Q: What does r2SCAN+rVV10 give for a C atom (in CH3; bonded to 3 H, and to Si of the surface) of reacted CH4 (split into CH3 (on Si) and H (on N)) on bare β-Si<sub>3</sub>N<sub>4</sub> (0001) surface (coverage 0.67 per nm²) (remark: the surface is metastable, as it has a lower form; other products may be lower)?
A: The interatomic distance between bonded C and H atoms is 1.09 angstrom, the interatomic distance of the C-Si bond (adsorbate to substrate) is 1.86 angstrom and the vertical distance above the highest heavy atom of the adsorbate-free surface is 1.4 angstrom.

Q: What does r2SCAN+rVV10 give for a C atom (in C4H11OSi; bonded to 3 H and C) of the adsorbed product of the step O-H* + SiMe3(OEt) → O-SiMe2(OEt)* + CH4 on SiO<sub>2</sub> (amorphous, 4.1 surface OH per nm²) (coverage 0.69 per nm²) (remark: one small patch, and a learned potential made the glass; the surface is metastable, as it has a lower form; the product may have lower forms)?
A: The interatomic distance between bonded C and H atoms is 1.09 angstrom, the d(C–C) is 1.51 angstrom and the vertical distance above the highest heavy atom of the adsorbate-free surface is -0.3 angstrom.

Task: estimate the r2SCAN+rVV10 result for a C atom (in C7H9Ru; bonded to H, 2 C and Ru; one of 4 alike) of the adsorbed product of the step O-H* + Ru(EtCp)(dmpd) → O-Ru(EtCp)* + Hdmpd (dmpd = 2,4-dimethylpentadienyl) on HfO<sub>2</sub>(-111) (monoclinic, hydroxylated, 2.3 terminal OH nm⁻² + 2.3 bridging OH nm⁻²) (coverage 0.76 per nm²) (remark: the product may have lower forms).
Answer: interatomic distance between bonded C and H atoms 1.08 angstrom, d<sub>min</sub>(C–C) 1.43 angstrom, upper end of the C–C bond-length range 1.44 angstrom, interatomic distance between bonded C and Ru atoms 2.11 angstrom and vertical distance above the highest heavy atom of the adsorbate-free surface 2.7 angstrom

Task: estimate the r2SCAN+rVV10 result for a C atom (in C7H20NSi, which has no bond to the surface; bonded to 3 H and Si; C-Si 1.87 Å) of reacted SiMe3(NEt2) (turned into C7H20NSi (with H from the slab, with no bond to the surface)) on Ru(0001), with a full layer of H in fcc hollows (coverage 0.99 per nm²) (remark: other products may be lower).
Answer: interatomic distance between bonded C and H atoms 1.09 angstrom and vertical distance above the highest heavy atom of the adsorbate-free surface 6.3 angstrom

Task: estimate the r2SCAN+rVV10 result for a C atom (bonded to 2 H, C and Al; one of 3 alike) of intact adsorbed AlEt3 on amorphous InGaZnO4 with 6.9 OH per nm² (coverage 0.86 per nm²) (remark: one small patch, and a learned potential made the glass; the surface is metastable, as it has a lower form; at best metastable, as a reacted form is lower).
Answer: interatomic distance between bonded C and H atoms 1.10 angstrom, d(C–C) 1.54 angstrom, interatomic distance between bonded C and Al atoms 1.99 angstrom and vertical distance above the highest heavy atom of the adsorbate-free surface 1.5 angstrom

Q: What does r2SCAN+rVV10 give for a C atom (in C2H6N; bonded to 3 H and N; one of 4 alike) of reacted Sn(NMe2)4 (split into C4H12Cl2N2Sn (with Cl2 from the slab, with no bond to the surface) and 2 × C2H6N (on Si)) on Si(100)-(2×1) with the dangling bond of every dimer atom saturated by one Cl (coverage 0.85 per nm²) (remark: other products may be lower)?
A: The interatomic distance between bonded C and H atoms is 1.09 angstrom, the interatomic distance between bonded C and N atoms is 1.46 angstrom and the vertical distance above the highest heavy atom of the adsorbate-free surface is 1.0 angstrom.

Task: estimate the r2SCAN+rVV10 result for a C atom (bonded to 2 H, O and C) of intact adsorbed SiMe3(OEt) on Al<sub>2</sub>O<sub>3</sub> (amorphous, 7.2 surface OH per nm²) (coverage 0.90 per nm²) (remark: one small patch, and a learned potential made the glass; the surface is metastable, as it has a lower form).
Answer: interatomic distance between bonded C and H atoms 1.09 angstrom, interatomic distance between bonded C and O atoms 1.46 angstrom, d(C–C) 1.51 angstrom and vertical distance above the highest heavy atom of the adsorbate-free surface 0.4 angstrom

Task: estimate the r2SCAN+rVV10 result for a C atom (in CH3S; bonded to 3 H and S) of reacted MeSH (split into CH3S (on W) and H (on W)) on clean W(110) (coverage 0.88 per nm²) (remark: other products may be lower).
Answer: interatomic distance between bonded C and H atoms 1.09 angstrom, interatomic distance between bonded C and S atoms 1.83 angstrom and vertical distance above the highest heavy atom of the adsorbate-free surface 3.6 angstrom